Simulation summary

With r²SCAN+rVV10 on rescaled rev-vdW-DF2 geometries, we obtain for B-doped Nb(110) (one substitutional B in the topmost layer) (B relaxes off the site) (remark: the same calculation in rev-vdW-DF2 missed its lab check on pure metals) a substitution energy E_sub with BH3 gas minus 3/2 H2 as the B reservoir and solid Nb as the Nb reservoir of -0.54 eV and an energy change on moving the impurity to this site from an equivalent site 4.6 Å below the surface of -0.73 eV.

With BEEF-vdW on rescaled rev-vdW-DF2 geometries, we obtain for a substitutional zinc impurity on a host site 4.6 Å below the stepped (211) face of iridium (remark: the same calculation in rev-vdW-DF2 missed its lab check on pure metals) an energy to replace one iridium atom with zinc using the elemental solids as reservoirs of 0.08 eV.